Simulation summary

| Compound | Symmetry | System | Functional | Remark | Result |
|---|---|---|---|---|---|
| WC | P-6m2 | free-standing 1.28 nm thick (0001) film, 9 atomic layers, both faces W-terminated, with 6.8 H atoms/nm² adsorbed in an ordered layer on the top face, 300 K, current along [1-100] | DFT-r2SCAN | not checked against measurements | ballistic electrical conductance per unit width with a rigid -0.2 eV shift of the Fermi level 6.33 G₀/nm; ballistic electrical conductance per unit width with a rigid -0.1 eV shift of the Fermi level 6.30 G₀/nm; ballistic electrical conductance per unit width with a rigid +0.1 eV shift of the Fermi level 6.52 G₀/nm; ballistic electrical conductance per unit width with a rigid +0.2 eV shift of the Fermi level 6.46 G₀/nm |
| HfSiO4 | I41/amd | La on Hf's site next to P on Si's site, charge -2, atom: P with 3 O at 1.57 Å and 1 Si at 2.30 Å, part of the defect | HSE06 ΔSCF on r²SCAN geometries | such values missed their lab check, which had only other elements | ΔEB(P 2p) relative to P_Si (q = +1) -3.18 eV |
| β-Ga2O3 | C2/m | Cl on O's site next to Zn on Ga's site, charge +1, spin 1/2, on the Ga site with 4 O at a mean 1.84 Å and the O site with 3 Ga at a mean 1.91 Å, about C1 symmetry, nucleus: O with 3 Ga at 1.88 to 2.08 Å, 2.34 Å from the atom with the most spin | r²SCAN on HSE06 geometries | in a test radical the isotropic part was over 25% off the all-electron value | a_iso(¹⁷O) -67.3 MHz; axial component of the ¹⁷O hyperfine tensor, (A∥ − A_iso)/2 -52.6 MHz |
| diamond cubic Si | Fd-3m | Se on Si's site next to Te on Si's site, charge +1, spin 1/2, about C3v symmetry, nucleus: Si with 4 Si at 2.36 Å, 5.81 Å from the atom with the most spin, mean of 6 alike | DD-PBE0 on HSE06 geometries | probably depends on the cell's size; sensitive to the k-mesh; the isotropic part lacks core polarization | ²⁹Si isotropic hyperfine coupling constant -16.3 MHz; anisotropic part b of the silicon-29 hyperfine interaction (where A∥ = a + 2b) -0.42 MHz |
| adsorbate-free β-Mo2N(001) | - | etch step *NH2 + *NH → *N + NH3(g) (NH3 forming from NH2 and a neighbouring NH; once the site has reacted with 3 HBr), 1.44 nm² cell | r²SCAN+rVV10 | other bonds change too; r2SCAN+rVV10's magnetism here may be an artefact; the surface is metastable, as it has a lower form | interatomic N-H distance in the activated complex (bond made by the reaction) 1.53 Å; interatomic N-H distance in the activated complex (bond cleaved by the reaction) 1.16 Å; r‡(N-Mo), shorter of two cleaved bonds 2.12 Å; N-Mo interatomic distance at the saddle point, longer of two bonds the reaction breaks 3.46 Å; lower bound on the magnitude of the transition-state imaginary frequency 769 cm⁻¹ |
| amorphous Ga-Zn oxide (Ga:Zn = 1:1) | - | Zn atom (bonded to 4 O; 3.61 Å from the defect) at an O vacancy (charge +2; the missing O was bonded to 1 Ga and 2 Zn; nearest metals Zn at 1.9 Å, Ga at 2.4 Å, Zn at 2.4 Å, Ga at 2.7 Å and Zn at 2.8 Å) | HSE06 on r²SCAN geometries | such values missed their lab check; a learned potential made the glass | C_Q (e²qQ/h) of ⁶⁷Zn 15.6 MHz |
| Pt2Al3 | P-3m1 | free-standing 0.52 nm thick (0001) film, 5 atomic layers, both faces Al-terminated and cut 0.97 Å above the next Pt layer | PBEsol + non-self-consistent spin-orbit coupling on rescaled r²SCAN geometries | - | DOS at EF 0.340 states/(eV atom) |
| the gas-phase dissociative ionization e⁻ + InCl3(NHMe2) → InCl3 + HNMe2⁺ + 2 e⁻ | - | - | CCSD(T)//ωB97X-D3(BJ) | not checked against measurements | 0 K thermochemical threshold energy 9.86 eV |
| CoSi2(111) with an Si-Co-Si surface trilayer, originally bare, with an adsorbed Br density of 12.8 atoms nm⁻² | - | 1.10 nm² cell | r²SCAN+rVV10 | a rebuilt layer, which a real surface needn't reach; from a provisional projection | pre-modification mean ICOHP of the back bonds to Co that survive, at surface Si that becomes bonded to 1 added Br -2.43 eV; mean ICOHP of the intact Si–Co back bonds after modification, for surface Si bonded to 1 added Br -1.76 eV |
| bulk AlF3 | R-3c | etch reaction AlF3(s) + iPrOH(g) → AlF2(OiPr)(g) + HF(g) | r²SCAN+rVV10 | - | energy change of the overall reaction per etched atom 3.90 eV |
| gas-phase dissociative ionization e⁻ + AsMe2(NEt2) → AsMe2 + NEt2⁺ (rearranged) + 2 e⁻ | - | - | PBE0-D3(BJ)//ωB97X-D3(BJ) | not checked against measurements | 0 K thermochemical threshold energy 7.41 eV |
| low-cristobalite SiO2 (101) facet terminated by single silanols at 4.9/nm² | - | C atom (in C4H10AlO3; bonded to 2 H, O and C) of the adsorbed product of the step O-AlEt2* + O3 → O-AlEt(OOOEt)* (earlier: AlEt3 monomer binds at O-H and loses Et as C2H6), coverage 0.61 per nm² | HSE06 ΔSCF on r²SCAN+rVV10 geometries | its lab check passed, but had no case like this; the product may have lower forms | C 1s core-level binding energy (CLBE, from the surface's pre-adsorption vacuum level, aligned to one measured peak) 291.44 eV |
| aqueous conversion of [Ca(C2H3O2)(OH)(H2O)4] (distorted capped octahedral, singlet, ligand bound by 2 carboxyl O) to [Ca(C2H3O2)(OH)(H2O)3] (octahedral, singlet, ligand bound by 2 carboxyl O) | - | balanced by liquid water; ligand, in any protonation state: acetate | ωB97M-V/SMD//B3LYP-D4 with no outer waters | not checked against measurements | ΔG⦵ at 25 °C -4.6 kJ mol⁻¹ |
| CH3 on the Al-terminated (110) surface of Al3Ti precovered with 10.7 C/nm² | - | 1.4 nm² cell | rev-vdW-DF2 | the surface itself rearranges; the layer rearranges into a lower form than its reference; the layer has a lower arrangement that the search missed; may include a further rebuilding of the surface | net charge of the adsorbed species by Bader analysis -0.74 e; work function change upon adsorption, ΔΦ 0.14 eV; highest harmonic wavenumber of the adsorbate 3004 cm⁻¹ |
| clean Ir(111) surface | - | N atom (bonded to 2 C and Si; one of 2 alike) of intact adsorbed SiH2(NEt2)2, coverage 0.63 per nm² | RPBE ΔSCF on r²SCAN+rVV10 geometries | its lab check passed, but had no case like this; at best metastable, as a reacted form is lower | BE(N 1s) relative to the Fermi edge with single-line experimental calibration 398.03 eV |
| initially clean (100) surface of NbN after 7.7 N per nm² have each been replaced by 3 F | - | 0.78 nm² cell | rev-vdW-DF2//r²SCAN+rVV10 | a rebuilt layer, which a real surface needn't reach; r2SCAN+rVV10's magnetism here may be an artefact; the slab may be too thin | φ 6.00 eV; work function shift with respect to the unmodified surface 2.44 eV |
| initially bare Rh(100), after adsorbing 10.5 N per nm² | - | 1.15 nm² cell | r²SCAN+rVV10 | a rebuilt layer, which a real surface needn't reach; from a provisional projection; its electronic state is in doubt; r2SCAN+rVV10's magnetism here may be an artefact | mean ICOHP for N-Rh pairs where the added N binds to 3 Rh -5.09 eV; mean ICOBI per N–Rh bond, added N with 3 Rh neighbours 0.77 |
| a-In–Ga–Zn–O with cation ratio In:Ga:Zn = 5:1:6 | - | Zn atom (bonded to 4 O; 3.60 Å from the defect) at interstitial H (charge -1; as H on metal; nearest metals Zn at 1.7 Å, In at 1.9 Å, Zn at 2.2 Å, Zn at 3.3 Å and In at 3.5 Å) | DFT-r2SCAN | not checked against measurements; a learned potential made the glass; usually not the lowest form at this charge; without the cell's charged background, about 0.2 eV higher per unit of positive charge; with the core hole its sign may differ | initial-state contribution to the Zn 1s binding energy shift from the average over Zn atoms in the defect-free film 0.06 eV; change in the atom's initial-state Zn 1s binding energy on introducing the defect 0.22 eV |
| the reaction Hf(cyclo[CCHCHCHCH])(NH)Cl* → Hf(NH)Cl* + cyclo[CCHCHCHCH]* on Hf/N-terminated HfN(100) | - | - | r²SCAN+rVV10//rev-vdW-DF2 | this method puts whole depositions too far uphill | surface reaction energy ΔE, each adsorbate in its own cell 1.08 eV |
| monoclinic zirconium dioxide | P21/c | nitrogen incorporated on the oxygen sublattice, on the O site with 3 Zr neighbours at a mean 2.09 Å, net spin 0 μB at charge +3 and 1 μB at charge +2, in a metastable form at charge +3 | DD-r²SCAN | one charge is never the lowest (negative U); a lower electronic state was found; the host itself traps this carrier about as well | (3+/2+) thermodynamic transition level above the valence band edge 0.85 eV; (3+/2+) thermodynamic transition level below the conduction band edge 5.16 eV |
| HF* → F* + H* on tetragonal WSi2(112), Si termination, F precoverage 16.9 nm⁻² | - | 1.24 nm² cell | harmonic transition-state theory on r²SCAN+rVV10//rev-vdW-DF2 | the same calculation in rev-vdW-DF2 missed its lab check on clean surfaces' barriers; the layer has a lower arrangement that the search missed; the surface itself rearranges; may include a further rebuilding of the surface | base-10 logarithm of the reaction probability per incident gas molecule at 300 °C, if not blocked by the layer -5.9 |
| interface-adjacent H interstitial in the Al2SiO5/GaN(0001) heterostructure | - | 5.1 Å into the GaN from interface 2, the N face, (000-1), of GaN against Al2SiO5, bonded to 1 N at charge +1, bonded to 3 Ga at charge -1 | DFT-HSE06 | one site in one model; shallow levels aren't counted | stable charge state at the VBM of GaN 1 e; most stable defect charge when the Fermi energy is at the bottom of the GaN conduction band -1 e |
| F-terminated monoclinic HfO2(001) (7.6 bridging F/nm²) | - | C atom (bonded to 3 H and C; one of 2 alike) of intact adsorbed iPrOH, coverage 0.95 per nm² | r²SCAN ΔSCF on r²SCAN+rVV10 geometries | not checked against measurements; one of several forms of this termination; the surface is metastable, as it has a lower form | C 1s core-level shift (CLS) relative to C bonded to 3 H and C in gas-phase iPrOH, averaged over 2 such atoms -0.10 eV; initial-state part of the C 1s shift (relative to C bonded to 3 H and C in gaseous iPrOH, a mean over 2 such atoms) 0.88 eV; final-state (screening) part of the C 1s shift (relative to C bonded to 3 H and C in gaseous iPrOH, a mean over 2 such atoms) -0.98 eV |
| theta-TaN(0001) terminated by Ta | - | ordered monolayer of the carboxylic acid C13H26O2 (R-COOH → RCOO* + ½ H2, R = dodecyl), 5.38 molecules per nm², 2 per cell | BEEF-vdW on rev-vdW-DF2 geometries | not checked against measurements; the uncoated surface has a lower, rebuilt form; a carboxylate has bent over, and binds through its carbon too | reaction energy per molecule relative to the uncoated surface and gas-phase molecules (negative = favorable) -2.84 eV |